Calculated properties

formula; system; functional; remark; result
indium gallium oxide (amorphous, 3 In per 1 Ga); "O atom (bonded to 2 In and 1 Ga; 3.59 Å from the defect) at an O vacancy with one H 2.3 Å away (charge -1; as H on metal; the missing O was bonded to 3 In; the metals nearest to the vacant site are In at 1.3 Å, In at 2.0 Å, In at 2.5 Å, In at 3.7 Å and In at 3.8 Å)"; r²SCAN; "not checked against measurements; a learned potential made the glass; the structure isn't a minimum in HSE06; it may ionize in a larger cell; metals trap two of the electrons, and in HSE06 such forms are almost never as stable as charge +1; without the cell's charged background, about 0.2 eV higher per unit of positive charge; with the core hole its sign may differ"; "initial-state O 1s binding-energy shift (relative to its element's mean in the defect-free film) -0.04 eV; initial-state O 1s binding-energy shift (relative to the same atom without the defect) -0.20 eV"
gaseous IrF3Cl; name: chlorotrifluoroiridium; binary-encounter-Bethe (BEB) theory on Hartree-Fock orbitals with an ωB97M-V threshold; not checked against measurements; total electron-impact ionization cross section at 15 eV 0.236 Å²
fourth intermediate in the aqueous cleavage of the Si-N bond of Si(NH2)2-NH in the ring Si(NH2)2NH(SiH2NH)3 (a cluster model of silicon nitride) by HF with H3O⁺; "3 further explicit waters, etchant at 1 mol/L, its parts already together, associative path; at this point: adduct"; ωB97M-V/SMD//B3LYP-D4; -; "Si-N Wiberg bond order (bond to the leaving group) 0.46; intrinsic atomic orbital charge on the central Si 1.76 e; intrinsic atomic orbital charge on the leaving N -0.94 e"
aqueous cleavage of the Si-N bond of Si(OSi(OH)3)(OH)2-NHSiH3 (a cluster model of nitride with silica on it) by OH⁻ with N(CH3)4⁺; associative route in 1 M pre-associated etchant with 3 extra explicit solvent waters; ωB97M-V/C-PCM//B3LYP-D4; "this method missed its lab check; ωB97M-V's Si-N barriers are far below those from measured etch rates"; "Gibbs energy barrier at 25 °C (largest rise from the reactants or any minimum reached first) 54.5 kJ/mol; log10 of the Eyring rate per bond in s⁻¹ (25 °C, 1 mol/L of preassociated etchant) 3.3"
single-layer SnS2 stacked on polar single-layer Ga2Se3 with the α-In2Se3 structure; 1×1 on 1×1, polar layer lattice-matched by strain and polarized toward SnS2, contact on its tetrahedral side; rev-vdW-DF2 with spin-orbit coupling; "not checked against measurements; rough, as the gap is nearly or fully closed; a negative gap means that bands overlap"; calculated band gap 0.0 eV
β-Si3N4(0001) with 6.0 NH2/nm² and 6.0 NH/nm²; loss peak (mostly the C-C stretch of CH3 bonded to C) in the infrared difference spectrum (after less before, reacting groups only, field normal to the surface, 20 cm-1 line width) of the step N-Hf(NH2)(NEtMe)2* + NH3 → N-Hf(NH2)2(NEtMe)* + HNEtMe (earlier: Hf(NEtMe)4 binds at N-H and loses NEtMe as HNEtMe, then NH3 replaces the grafted group's NEtMe with NH2, releasing HNEtMe), simulation cell of 1.5 nm²; r²SCAN+rVV10; "such values missed their lab check in r2SCAN+rVV10; the product may have lower forms"; harmonic wavenumber 1064 cm-1
P21/c-phase HfO2 doped with magnesium (3.12% of cations), with oxygen vacancies on 1.56% of oxygen sites for charge compensation and on another 3.12% without compensation; fully relaxed, single Hf31MgO61 SQS; r²SCAN+rVV10; not checked against measurements; "mean static permittivity (at fixed strain) 17.2; mean optical permittivity 4.88; lowest principal static permittivity (at fixed strain) 14.4; middle principal static permittivity (at fixed strain) 17.9; highest principal static permittivity (at fixed strain) 19.5"
indium gallium oxide (amorphous, 1 In per 5 Ga); "Ga atom (bonded to 4 O; 2.82 Å from the defect) at an O vacancy with two H 3.9 and 4.1 Å away (charge 0; as two H on metals; the missing O was bonded to 3 Ga; the metals nearest to the vacant site are Ga at 2.1 Å, Ga at 2.1 Å, Ga at 2.8 Å, Ga at 2.9 Å and Ga at 2.9 Å)"; LAK on r²SCAN geometries; "such values missed their lab check; a learned potential made the glass; includes a lasting rearrangement of the glass"; quadrupole coupling C_Q of ⁷¹Ga -15.2 MHz